Sr<sub>6</sub>CaZrB<sub>6</sub>O<sub>18</sub> (R-3) | r2SCAN shifted to the HSE06 gap | refractive index at 589 nm (across c): 1.73 | refractive index at 589 nm (along c): 1.74
PtFe<sub>8</sub>Nb<sub>3</sub> (R3m) | r2SCAN | nearest neighbours (Fe–Fe): 2.40 Å | nearest neighbours (Nb–Fe): 2.79 Å | nearest neighbours (Fe–Pt): 2.82 Å